Simulation summary

At the r2SCAN level, Ba2CdP2 (Cmc21) shows an energy of formation of -1.07 eV per atom. At the SOGGA level, Hf2Pt3 (Cmcm) shows an energy of formation of -1.10 eV per atom. At the r2SCAN level, Li2PbF6 (P-31m) shows an energy of formation of -2.66 eV per atom. According to PBEsol, Cd6TeS5 (P31m) has an energy of formation of -0.57 eV per atom. At the r2SCAN level, FePd6Sb (P4/mmm) (remark: doubtful: it includes the strain energy of another functional's geometry) shows an energy of formation of -0.26 eV per atom. At the PET-OMAD-S (machine-learned potential) level, La5Ge4 (C2/m) shows an energy of formation of -0.82 eV per atom. At the MACE-MPA-0 (machine-learned potential) level, Ti2N2Se (P-3m1) shows an energy of formation of -1.33 eV per atom. At the RPA@r2SCAN level, TaRhCoHg (I-4m2) shows an energy of formation of -0.09 eV per atom. According to WC, Mn2TiS4 (Cm) (remark: doubtful: it includes the strain energy of another functional's geometry) has an energy of formation of -0.93 eV per atom. At the LDA level, NaCaYF6 (P3) (remark: doubtful: it includes the strain energy of another functional's geometry) shows an energy of formation of -4.03 eV per atom. At the r2SCAN-L level, MgPd2Si2 (Cmcm) (remark: doubtful: it includes the strain energy of another functional's geometry) shows an energy of formation of -0.42 eV per atom. At the PBEsol level, BeCu2GeS4 (Aem2) (remark: doubtful: it relaxed to a cell whose proportions differ from the given one's by over 8%) shows an energy of formation of -0.54 eV per atom. At the LDA level, Bi4Se3Te3 (R3m) shows an energy of formation of -0.32 eV per atom. According to PET-OMat-S (machine-learned potential), Fe2RhMn3Ni2 (R3m) has an energy of formation of 0.05 eV per atom. At the r2SCAN level, Ca2HfSe4 (P21/m) shows an energy of formation of -1.81 eV per atom. At the LDA level, Ba2TlNbO6 (R-3) shows an energy of formation of -2.90 eV per atom.